Simulation summary

the Bethe-Salpeter equation (on r2SCAN's bands) run on CsHgCl3 (P4/mbm), gap: HSE06 finished: binding energy of the lowest singlet exciton by the Bethe-Salpeter equation = 0.316 eV, height of the first bright exciton above the lowest singlet = 55 meV
r2SCAN+rVV10 run on Sr(BF4)2 (I4/m) finished: energy of formation = -3.5 eV/atom; vs experiment: Sr(BF4)2 (phase not stated): formation enthalpy = -921 kcal/mol, or -3.63 eV/atom (298 K)
r2SCAN+D4 run on β-mercury peroxide finished: net moment = 0.0 μB/atom
optB86b-vdW run on SnGeF4 (P21) finished: density = 4.39 g/cm³